Simulation summary

Task: estimate the r2SCAN+rVV10 result for bromine on the selenium site (site 2 of 5) in Cd4Zn2Se5Te (space group P3m1) (1 in 15).
Answer: energy of substitution 0.9 eV